Computed values

OPb (space group Imm2, no. 44) ((001) plane strained biaxially by +1.6%, remaining dimensions unchanged) was studied in PBEsol, where its energy difference ΔE with respect to the unstrained lattice equals 3.478 meV per atom and its average in-plane stress (tensile positive) equals 1.845 GPa. AgAlO₂ (space group P6₃/mmc, no. 194) (biaxial ε∥ = +2%, (0001) plane) was studied in OFR2, where its energy difference ΔE with respect to the unstrained lattice equals 9.250 meV per atom and its average in-plane stress (tensile positive) equals 6.680 GPa.